formula  case  functional  remark  result
zb-AlN:Mg,Ge with Mg on 8.33% and Ge on 8.33% of cation sites  stress-free, one quasi-random Al40Mg4Ge4N48 cell  r2SCAN+rVV10  -  V per cation 21.22 Å^3
Zr(C<sub>2</sub>H<sub>5</sub>)Cl<sub>3</sub>* → Zr(C<sub>2</sub>H<sub>4</sub>)Cl<sub>3</sub>* + H* step on Al-terminated D0₂₃-ZrAl<sub>3</sub>(110)  -  RPBE//rev-vdW-DF2  this method puts whole depositions too far uphill  reaction energy with each species adsorbed separately 0.05 eV
the reaction SiH3CH3* → CH3* + SiH3* on Ni/Si-terminated NiSi(111) precovered with 1.9 Me-amd per nm²  1.54 nm² cell, Me-amd: N,N'-dimethylacetamidinate  harmonic transition-state theory on r2SCAN+rVV10//rev-vdW-DF2  the same calculation in rev-vdW-DF2 missed its lab check on clean surfaces' barriers; the barrier may be too high, as the path starts above the reactants' lowest state; the layer rearranges into a higher form than its reference, and a lower one may exist; the search may have missed a lower arrangement of the layer; only an estimate, as no saddle converged  log10 of the forward rate coefficient in s⁻¹ at 200 °C -6.5; log10 of the forward rate coefficient in s⁻¹ at 300 °C -3.4; log10 of the forward rate coefficient in s⁻¹ at 400 °C -1.3; log10 γ (reaction probability per gas-phase collision with the surface, no blocking by the layer, 300 °C) -15.4
amorphous In-Ga oxide (In:Ga = 1:2)  O atom (bonded to 1 In and 2 Ga; 2.71 Å from the defect) at interstitial H (charge -1; as H on metal; nearest metals Ga at 1.7 Å, Ga at 1.9 Å, In at 3.3 Å, Ga at 3.4 Å and Ga at 3.4 Å)  r2SCAN meta-GGA  not checked against measurements; a learned potential made the glass; usually not the lowest form at this charge; without the cell's charged background, about 0.2 eV higher per unit of positive charge; with the core hole its sign may differ  O 1s binding energy shift without final-state effects, relative to the O average in the defect-free film -0.19 eV; initial-state oxygen 1s core-electron binding energy minus that of the same atom without the defect -0.04 eV